Computed values

* Sc6Mg23 (Fm-3m): r2SCAN meta-GGA elastic stiffness C11 62.4 GPa, elastic stiffness C12 34.4 GPa, elastic stiffness C44 32.8 GPa
* tetragonal ordered CuBr₀.₅Cl₀.₅ (I-42d): r2SCAN meta-GGA effective mass of electrons 0.25 mₑ
* orthorhombic Sc₄SbTe₃ (Cmmm): r2SCAN+rVV10 interband part of Im ε(ω) at a photon energy of 0.5 eV 22, interband part of Im ε(ω) at a photon energy of 0.75 eV 6.5, interband part of Im ε(ω) at a photon energy of 1 eV 4.0, interband part of Im ε(ω) at a photon energy of 1.25 eV 4.0, interband part of Im ε(ω) at a photon energy of 1.5 eV 4.0, interband part of Im ε(ω) at a photon energy of 2 eV 5.6
* monoclinic C₁₁H₁₄ClNO₂ (P2₁): HSE06 hybrid DFT calculated smallest direct band-gap energy Eg,dir 5.23 eV, calculated SOC-corrected band gap 5.10 eV